First-principles data

[GGA-PBE] orthorhombic InOH (space group Fddd, orthorhombic): polycrystalline shear modulus in the Voigt-Reuss-Hill approximation = 52.41 GPa, Hill-averaged Young's modulus = 134.9 GPa
[HSEsol] MnAl2Te4 (space group I-42m): theoretical band gap Eg = 1.9 eV
[GGA-PBE] tetragonal Al₃As₂Sb (space group I4̄m2, tetragonal), -2% biaxial strain in the (001) plane: unit-cell parameter a = 4.088 Å, c-axis lattice parameter = 17.98 Å, theoretical density = 3.896 g/cm3, average nearest-neighbor distance ⟨dNN⟩ = 2.513 Å, distance from antimony to the closest atom in its first coordination shell = 2.628 Å, maximum distance from Sb to its first-shell neighbors = 2.628 Å
[PET-MAD-S 1.6 (machine-learned potential)] monoclinic RuRh (space group C2/m, monoclinic), +1.6% biaxial strain in the (100) plane: atomic volume = 14 A^3/atom
[GGA-PBEsol] orthorhombic BaSrRu₂O₆ (space group Imm2, orthorhombic), at 5 GPa: net spin moment = 0.3 Bohr magnetons per atom
[PET-OMAD-S (machine-learned potential)] lead fluoride, two-dimensional (2D) nanosheet (remark: without LO-TO splitting): maximum zone-center phonon frequency (no LO-TO splitting) = 242 1/cm
[GGA-PBE] orthorhombic ordered NiGe₀.₅Si₀.₅ (space group Pmm2, orthorhombic), +2.4% uniaxial strain along [100]: average DOS within approximately ±0.2 eV of the Fermi level = 0.320 states/eV per atom, average electron speed at the Fermi level = 5.673 10⁵ m/s, E_strain = 1.074 meV/atom, σ (uniaxial, tension positive) = 1.157 GPa
[GGA-PBEsol] tetragonal ordered AlP₀.₅Sb₀.₅ (space group P4/mmm, tetragonal): average DOS within approximately ±0.2 eV of the Fermi level = 0.510 states/eV per atom